Computed values

At the DFT-PBEsol level, InSnBi (Cm) shows a calculated VBM–CBM gap of 0.00 eV.
According to DFT-r2SCAN, RhNi3 (I4/mmm) (remark: without LO-TO splitting) has an ω_max(Γ) of 267 1/cm.
According to M06-2X, Sc2InN3 (P21/m) has a calculated smallest direct gap of 5.223 eV.
At the PET-OMAD-S (machine-learned potential) level, CaYSi2 (Amm2) shows a formation energy per atom of -0.73 eV/atom.
According to DFT-HSE06, TaNbMn (Imma) has an electronic density of states near the Fermi level (within about 0.2 eV) of 0.647 states/eV per atom, a near-E_F spin polarization of 36.26 % and a maximum atom-resolved spin moment of 3.471 μB.
According to OFR2, Mg2In (I4/mmm) has a cell volume per atom of 22.2 Å³ per atom.
According to PET-OMat-S (machine-learned potential), Ca6SnS8 (Fm-3m) has a G_H of 32.52 GPa, a Young's modulus E in the Hill approximation of 80.11 GPa, an elastic constant C11 of 102.8 GPa, an elastic constant C12 of 23.26 GPa, an elastic constant C44 of 28.42 GPa and a Poisson's ratio from the Hill-averaged bulk and shear moduli of 0.232.
At the BEEF-vdW level, Sr4SeS2Te (Pmmm) shows a cell volume per atom of 32.0 Å³ per atom.